At the r²SCAN+SOC level, In4NPAs2 in R3m (+2% uniaxial strain along [1-100]) shows a DOS within ~0.2 eV of EF of 0.070 states/eV per atom, an energy relative to the unstrained structure of 1.995 meV atom⁻¹ and an applied uniaxial stress (σ > 0 for tension) of 1.343 GPa.
According to OFR2, ScRhCuSi (scandium rhodium copper silicide) in F-43m (same cell size and shape as ScRhCuAl) has a DOS within ~0.2 eV of EF of 0.527 states/eV per atom and a Fermi-surface average of vF of 4.405 10⁵ m/s.
At the vdW-DF-C09 level, the Pd-Cu compound PdCu4 in I4/m (under uniaxial strain of +2.25% in the [001] direction, other dimensions fixed) shows a DOS within ~0.2 eV of EF of 0.315 states/eV per atom, an energy relative to the unstrained structure of 3.819 meV atom⁻¹ and an applied uniaxial stress (σ > 0 for tension) of 4.289 GPa.
According to GGA-PBEsol, YW2B6 (yttrium tungsten boride) in P6/mmm has a DOS within ~0.2 eV of EF of 0.426 states/eV per atom, a GH of 161.1 GPa, a Young's modulus E in the Hill approximation of 404.6 GPa, a single-crystal elastic constant C11 of 541.1 GPa, a single-crystal elastic constant C12 of 108.2 GPa and a single-crystal elastic constant C13 of 220.7 GPa.
At the r2SCAN meta-GGA level, B2 YIn in Pm-3m shows a DOS within ~0.2 eV of EF of 0.476 states/eV per atom, a Fermi-surface average of vF of 4.754 10⁵ m/s, an intraband plasma frequency ωp (isotropic average) of 3.753 eV and a ρ × λ (directional average) of 22.48 10⁻¹⁶ Ω m².
According to GGA-PBEsol, InAsO2 in R-3m (same cell size and shape as InScO2) has a DOS within ~0.2 eV of EF of 0.180 states/eV per atom and a Fermi-surface average of vF of 9.176 10⁵ m/s.
At the DFT-LDA level, the Nb-Ir-Pt compound Nb2IrPt5 in I4/mmm (-1% axial strain in the [100] direction) shows a DOS within ~0.2 eV of EF of 0.976 states/eV per atom.
At the DFT-LDA level, YCuP2 (yttrium copper phosphide) in I-4m2 shows a DOS within ~0.2 eV of EF of 0.256 states/eV per atom and a Fermi-surface average of vF of 4.796 10⁵ m/s.
According to HSE06 hybrid DFT, ZrV2NbN4 (zirconium vanadium niobium nitride) in P4/mmm (remark: not the ground state) has a DOS within ~0.2 eV of EF of 0.298 states/eV per atom, a degree of spin polarisation around EF of 31.83 % and a maximum local spin moment of 1.869 μB.
According to GGA-PBEsol, the W-Co-Al compound W2Co3Al in Cmmm (-3.6% isotropic strain within the (001) plane) has a DOS within ~0.2 eV of EF of 0.954 states/eV per atom, an energy relative to the unstrained structure of 42.52 meV atom⁻¹ and a mean in-plane normal stress in the tension-positive convention of -13.60 GPa.
At the TM level, TaB2 (tantalum boride) in Pmmn shows a DOS within ~0.2 eV of EF of 0.478 states/eV per atom.
At the GGA-PBEsol level, the Ni-In compound Ni2In3 in P-3m1 shows a DOS within ~0.2 eV of EF of 0.333 states/eV per atom.
According to rSCAN, ordered W0.5Mo0.5Pt in Pmm2 has a DOS within ~0.2 eV of EF of 0.651 states/eV per atom and a Fermi-surface average of vF of 4.001 10⁵ m/s.
At the r²SCAN+rVV10 level, the Sc-Zn-Ga compound Sc3Zn2Ga in P-3m1 (+0.8% isotropic strain within the (0001) plane) shows a DOS within ~0.2 eV of EF of 0.679 states/eV per atom.
According to HSE06 hybrid DFT, Ti4C3N in Cmmm has a DOS within ~0.2 eV of EF of 0.161 states/eV per atom.
According to r²SCAN+SOC, the Au-Ag compound Au5Ag in P-62m (sheared by +0.75% between the [0001] and [11-20] axes) has a DOS within ~0.2 eV of EF of 0.286 states/eV per atom.